compound; system; functional; remark; result
a shorted capacitor of monoclinic (P21/c) ZrO2 (001) between O-ended IrO2(100) electrodes; 8 cation planes thick, clamped to the polar phase's lattice, twofold axis a along the polar phase's long axis, rutile IrO2 strained to fit the film, single domain; RPBE on r²SCAN+rVV10 geometries; "the same calculation in HSE06 missed its lab check; an electrode reconstructed"; "electron injection barrier (average of top and bottom contacts) 1.79 eV; mean Schottky barrier for holes at the two interfaces 1.96 eV"
Ru/o-Hf0.5Zr0.5O2/Ru stack in short circuit ((111)-oriented Pca2_1 film, (0001)-oriented metal); 6 cation planes, ordered alloy, hcp Ru strained to fit the film, single-domain abrupt model, P vs cubic fluorite, top-interface electrode layer of Al instead of Ru, P↑ toward the top; r²SCAN+rVV10; the same calculation in HSE06 missed its lab check; "electron barrier height for polarization directed away from the interface 1.72 eV; Schottky barrier for electrons Φ_Bn (P toward the contact) 1.40 eV; Φ_p (P pointing away from the interface) 2.85 eV; Φ_p (P pointing toward the interface) 3.17 eV"
short-circuited TiN(111)/Al0.67Sc0.33N(0001)/TiN(111) capacitor with a wurtzite film and Ti-terminated electrodes; 8 cation planes thick, ordered alloy with zigzag chains of the rarer cation, rock-salt TiN strained to fit the film, single domain, with Mg in place of all the outermost cations at its top interface, polarized away from the top interface; LDA on r²SCAN+rVV10 geometries; "the same calculation in HSE06 missed its lab check; the electrode is strained by up to 5.6%"; "electron barrier height for polarization directed away from the interface 1.32 eV; Schottky barrier for electrons Φ_Bn (P toward the contact) 1.39 eV; Φ_p (P pointing away from the interface) 1.47 eV; Φ_p (P pointing toward the interface) 1.40 eV"
Mo/o-ZrO2/Mo stack in short circuit ((001)-oriented Pca2_1 film, (110)-oriented metal); 8 cation planes thick, bcc Mo strained to fit the film, abrupt single-domain model, polarization counted from cubic fluorite, with 1/2 N added for each outermost cation at its top interface, polarized toward the top interface; RPBE on r²SCAN+rVV10 geometries; the same calculation in HSE06 missed its lab check; "electron barrier height for polarization directed away from the interface 1.19 eV; Schottky barrier for electrons Φ_Bn (P toward the contact) 0.73 eV; Φ_p (P pointing away from the interface) 2.78 eV; Φ_p (P pointing toward the interface) 3.23 eV"
shorted capacitor of tetragonal (P42/nmc) Hf0.5Zr0.5O2 (100) between RuAl(110) electrodes; 8 cation planes thick, ordered alloy, clamped to the polar phase's lattice, pseudocubic indices, fourfold axis in the plane along the polar phase's long axis, CsCl-type RuAl strained to fit the film, abrupt single-domain model; PBEsol with a finer k-mesh on r²SCAN+rVV10 geometries; the same calculation in HSE06 missed its lab check; "electron injection barrier (average of top and bottom contacts) 1.08 eV; mean Schottky barrier for holes at the two interfaces 3.18 eV"
Mo(110)/wz-Al0.67Sc0.33N(0001)/Mo(110) heterostructure under short-circuit conditions; 8 cation planes thick, ordered alloy with zigzag chains of the rarer cation, bcc Mo strained to fit the film, abrupt single-domain model, with 1/3 H added for each outermost cation at its top interface, polarized toward the top interface; HSE06 band edges on the r²SCAN+rVV10 line-up; this method missed its lab check; "electron barrier height for polarization directed away from the interface 1.43 eV; Schottky barrier for electrons Φ_Bn (P toward the contact) 1.73 eV; Φ_p (P pointing away from the interface) 2.84 eV; Φ_p (P pointing toward the interface) 2.54 eV"
polar Pca2_1 Hf0.5Zr0.5O2(001) slab between the Ti faces of two TiN(111) electrodes shorted together; 8 cation planes thick, ordered alloy, rock-salt TiN strained to fit the film, abrupt single-domain model, polarization counted from cubic fluorite, with Y in place of all the outermost cations and 1/2 O removed for each outermost cation at its top interface, polarized away from the top interface; RPBE on r²SCAN+rVV10 geometries; "the same calculation in HSE06 missed its lab check; the film became distorted at an interface"; "electron barrier height for polarization directed away from the interface 1.69 eV; Schottky barrier for electrons Φ_Bn (P toward the contact) 0.30 eV; Φ_p (P pointing away from the interface) 2.43 eV; Φ_p (P pointing toward the interface) 3.82 eV"
a shorted capacitor of polar (Pca21) ZrO2 (001) between W(110) electrodes; 8 cation planes thick, bcc W strained to fit the film, abrupt single-domain model, polarization counted from cubic fluorite, with 1/2 F added for each outermost cation at its top interface, polarized toward the top interface; HSE06 band edges on the r²SCAN+rVV10 line-up; this method missed its lab check; "electron barrier height for polarization directed away from the interface 1.99 eV; Schottky barrier for electrons Φ_Bn (P toward the contact) 2.15 eV; Φ_p (P pointing away from the interface) 3.56 eV; Φ_p (P pointing toward the interface) 3.40 eV"
polar Pca2_1 HfO2(001) slab between the Ti faces of two TiN(111) electrodes shorted together; 8 cation planes thick, rock-salt TiN strained to fit the film, abrupt single-domain model, polarization counted from cubic fluorite, with 1/2 O removed and 1/2 N added for each outermost cation at its top interface, polarized toward the top interface; spin-polarized r²SCAN+rVV10 on geometries relaxed without spin; "the same calculation in HSE06 missed its lab check; a band edge is near the Fermi level in r2SCAN+rVV10, so carriers may spill into the film; electrons in the film probably pin an interface's barrier"; "electron barrier height for polarization directed away from the interface 1.00 eV; Schottky barrier for electrons Φ_Bn (P toward the contact) 0.25 eV; Φ_p (P pointing away from the interface) 3.92 eV; Φ_p (P pointing toward the interface) 4.68 eV"
wurtzite Al0.75Y0.25N(0001) capacitor with Zr(0001) electrodes under short-circuit boundary conditions; single-domain film 8 cation planes thick, less abundant cation ordered in zigzag chains, hexagonal close-packed zirconium strained to match the film; LDA on r²SCAN+rVV10 geometries; "the same calculation in HSE06 missed its lab check; an interface reacted; a band edge is near the Fermi level in r2SCAN+rVV10, so carriers may spill into the film"; "electron barrier height for polarization directed away from the interface 0.05 eV; Schottky barrier for electrons Φ_Bn (P toward the contact) 1.15 eV; Φ_p (P pointing away from the interface) 2.73 eV; Φ_p (P pointing toward the interface) 1.62 eV"
ferroelectric orthorhombic (Pca2_1) Hf0.5Zr0.5O2(001) sandwiched between short-circuited Ir(001) electrodes; thickness = 8 cation planes, ordered alloy configuration, misfit strain applied to the fcc Ir electrodes, abrupt interfaces and a single domain assumed, polarization w.r.t. nonpolar cubic fluorite; self-consistent HSE06 on r²SCAN+rVV10 geometries; "the same calculation in HSE06 missed its lab check; the electrode is strained by up to 7.4%; an electrode reconstructed; a hybrid is unreliable in the metal"; "electron barrier height for polarization directed away from the interface 2.69 eV; Schottky barrier for electrons Φ_Bn (P toward the contact) 3.55 eV; Φ_p (P pointing away from the interface) 3.07 eV; Φ_p (P pointing toward the interface) 2.21 eV"
ferroelectric orthorhombic (Pca2_1) HfO2(111) sandwiched between short-circuited Ni(111) electrodes; thickness 6 cation planes, fcc-Ni strained in plane to the ferroelectric, atomically sharp interfaces, monodomain, polarization with respect to the cubic fluorite phase; HSE06 band edges on the r²SCAN+rVV10 line-up; this method missed its lab check; "electron barrier height for polarization directed away from the interface 2.31 eV; Schottky barrier for electrons Φ_Bn (P toward the contact) 2.39 eV; Φ_p (P pointing away from the interface) 3.80 eV; Φ_p (P pointing toward the interface) 3.72 eV"
wurtzite Al0.67Sc0.33N(0001) capacitor with Ru(0001) electrodes under short-circuit boundary conditions; 8 cation planes thick, ordered alloy with zigzag chains of the rarer cation, hcp Ru strained to fit the film, abrupt single-domain model, with 2/3 N added for each outermost cation at its top interface, polarized away from the top interface; RPBE on r²SCAN+rVV10 geometries; the same calculation in HSE06 missed its lab check; "electron barrier height for polarization directed away from the interface 2.16 eV; Schottky barrier for electrons Φ_Bn (P toward the contact) 1.42 eV; Φ_p (P pointing away from the interface) 0.63 eV; Φ_p (P pointing toward the interface) 1.36 eV"
polar Pca2_1 Hf0.5Zr0.5O2(001) slab between the Ta faces of two TaN(111) electrodes shorted together; 8 cation planes thick, ordered alloy, rock-salt TaN strained to fit the film, abrupt single-domain model, polarization counted from cubic fluorite, with 1/2 O removed and 1/2 N added for each outermost cation at its top interface, polarized away from the top interface; TASK on r²SCAN+rVV10 geometries; "the same calculation in HSE06 missed its lab check; an electrode reconstructed"; "electron barrier height for polarization directed away from the interface 1.63 eV; Schottky barrier for electrons Φ_Bn (P toward the contact) 2.21 eV; Φ_p (P pointing away from the interface) 3.72 eV; Φ_p (P pointing toward the interface) 3.15 eV"